First-principles data

compound	symmetry	system	functional	remark	result	experimental value
CsPbCl$_2$Br perovskite	P4/mmm	-	revPBE	doubtful: it includes the strain energy of another functional's geometry	enthalpy of formation -1.44 eV per atom	-
KBiHf$_2$O$_6$	Amm2	-	PBE	-	hole eff. mass (directional harmonic avg.) 1.775 mₑ	-
hexagonal Gd$_2$O$_3$	P-3m1	-	HSE03	-	calculated E$_g$ 5.22 eV	Gd2O3 (Ia-3): band gap 5.6 eV
CoFeB	Ima2	+1.6% biaxial strain parallel to (001)	PBEsol	doubtful	elastic strain energy 6.075 meV atom⁻¹	-